Computed values

gas-phase reaction MoBr5 + SiH4 → MoHBr4 + SiH3Br / ωB97M(2)//PBE0-D3(BJ) (remark: not checked against measurements) / reaction enthalpy at 298 K: -10.7 kJ/mol
gas-phase reaction Si(CH3)2(N(CH3)2)2 + cyclo[OSiH2OSiH2OSiH2] → Si(CH3)2(N(CH3)2)(OSiH2OSiH2OSiH2N(CH3)2), second reactant: a molecular model of a siloxane ring of three Si; surface modeled: silica / PW6B95-D3(BJ)//ωB97X-D3(BJ) (remark: not checked against measurements) / reaction enthalpy at 298 K: -58.6 kJ/mol